Simulation summary

## ZnBiBr (Cmcm)
optPBE-vdW results
atomic volume: 34 Å^3/atom